Calculated properties

Task: estimate the optB86b-vdW result for In3Ga3WO12 (R3).
Answer: mean electron effective mass 0.27 m_e

Q: What does DFT-PBE give for RuSbS (P21/c) (-0.75% [010] uniaxial strain) (remark: doubtful)?
A: The mean electron effective mass is 0.62 m_e.

Task: estimate the GLLB-SC result for Mo2STe3 (P3m1).
Answer: mean electron effective mass 0.77 m_e

Task: estimate the DFT-r2SCAN result for ZnV2O6 (C2) (remark: doubtful: this method may have relaxed the cell to another structure than the given one).
Answer: mean electron effective mass 3.78 m_e

Task: estimate the DFT-PBE result for ZrTiO4 (I-4m2).
Answer: mean electron effective mass 0.78 m_e

Q: What does DFT-PBEsol give for GeSi5 (P2/m) (remark: doubtful)?
A: The mean electron effective mass is 0.26 m_e.

Q: What does PBE+D3(BJ) give for HfCl4 (P2/c)?
A: The mean electron effective mass is 2.61 m_e.

Q: What does vdW-DF-cx give for Na2Zn2CSe (P4mm)?
A: The mean electron effective mass is 0.12 m_e.